{"formula": "S incorporated interstitially just under the mixed Si–Ti termination of TiSi(210)", "case": "axes b < c < a, 1.0 S atoms/nm², most stable site 2.15 to 4.3 Å deep", "xc": "rev-vdW-DF2", "remark": "this method missed its lab check on pure metals; metastable, as a structure with a displaced host atom lies over 1 eV lower", "S incorporation energy referenced to gaseous H₂S minus H₂ (negative means exothermic) [eV]": 2.04, "energy relative to adsorbed S [eV]": 4.10}
{"formula": "NbP", "sg": "I41md", "case": "free-standing 1.09 nm thick (112) film, 10 atomic layers, unlike faces with the top one Nb-terminated, with 3.4 Cl atoms/nm² adsorbed in an ordered layer on the top face, 300 K, current along [11-1]", "xc": "PBEsol + non-self-consistent spin-orbit coupling on rescaled r2SCAN geometries", "remark": "not checked against measurements; functionals differ widely on its moments", "ballistic conductance per unit width [G₀/nm]": 2.72, "conductance per unit cross-section in the ballistic limit [×10¹⁵ S/m²]": 0.194, "ratio of ballistic conductance per cross-sectional area to that of the bulk": 5.51, "fraction of bulk conductivity at the same constant scattering time": 3.44, "G_bal/G_bal,clean along the same crystal direction": 1.17}
{"formula": "reaction Co(Me-amd)2(g) + 4 O2(g) → Co(s) + 4 CO2(g) + 4 HCN(g) + 7 H2(g)", "case": "Me-amd: N,N'-dimethylacetamidinate", "xc": "r2SCAN+rVV10//rev-vdW-DF2", "remark": "this method missed its lab check, putting depositions too far uphill", "electronic contribution to the reaction energy [eV]": -8.07, "ΔG at 200 °C with each gas at 1 bar [eV]": -15.74, "ΔG at 300 °C with each gas at 1 bar [eV]": -17.01, "ΔG at 400 °C with each gas at 1 bar [eV]": -18.30}
{"formula": "amorphous In-Ga-Zn-O (In:Ga:Zn = 4:1:1)", "case": "12 O atoms (those within 4 Å of the defect) at an O vacancy holding one H (charge +1; as H on metal; the missing O was bonded to 2 In, 1 Ga and 1 Zn; nearest metals Ga at 1.9 Å, In at 2.3 Å, Zn at 2.5 Å, In at 2.7 Å and In at 3.9 Å)", "xc": "r²SCAN", "remark": "not checked against measurements; a learned potential made the glass; without the cell's charged background, about 0.2 eV higher per unit of positive charge", "initial-state contribution to the mean oxygen 1s binding-energy shift from the same atoms in the absence of the defect [eV]": 0.17}